yttrium oxysulphate (C2/c) by r²SCAN -> occupation n_4d per Y atom 1.2, normalized first moment of the occupied Y 4d projected density of states about the VBM -2.22 eV, occupation n_3p per S atom 1.2, normalized first moment of the occupied S 3p projected density of states about the VBM -6.96 eV, occupation n_2p per O atom 4.9, normalized first moment of the occupied O 2p projected density of states about the VBM -2.68 eV
La2Au3Ga6 (P-62m) by r²SCAN -> occupation n_4s per Ga atom 1.2, EF-referenced center of mass of the occupied Ga 4s partial DOS -6.26 eV, occupation n_4p per Ga atom 2.2, EF-referenced center of mass of the occupied Ga 4p partial DOS -3.13 eV
Zr2Ir5Sn (Pbam) by r²SCAN -> occupation n_4d per Zr atom 3.0, EF-referenced center of mass of the occupied Zr 4d partial DOS -3.57 eV, occupation n_5d per Ir atom 8.0, EF-referenced center of mass of the occupied Ir 5d partial DOS -3.11 eV, occupation n_5s per Sn atom 1.3, EF-referenced center of mass of the occupied Sn 5s partial DOS -8.97 eV
MgNi4In (F-43m) by r²SCAN -> occupation n_3d per Ni atom 8.9, EF-referenced center of mass of the occupied Ni 3d partial DOS -1.82 eV, occupation n_5s per In atom 1.4, EF-referenced center of mass of the occupied In 5s partial DOS -6.66 eV, occupation n_5p per In atom 2.7, EF-referenced center of mass of the occupied In 5p partial DOS -3.97 eV